Calculated properties

At the r2SCAN + T-matrix and Boltzmann transport level, P on the Si site (PSi) in 3C-SiC [F-43m] (charge +1, no free-carrier scattering) (remark: this method missed its lab check on dopants that give free carriers; the defect's scattering is probably a little low) shows a lattice thermal conductivity at 300 K (1e17 defects/cm³) of 505 W/(m K), a lattice thermal conductivity at 300 K (1e18 defects/cm³) of 505 W/(m K), a lattice thermal conductivity at 300 K (1e19 defects/cm³) of 503 W/(m K), a lattice thermal conductivity at 300 K (1e20 defects/cm³) of 483 W/(m K) and a lattice thermal conductivity at 300 K (1e21 defects/cm³) of 380 W/(m K).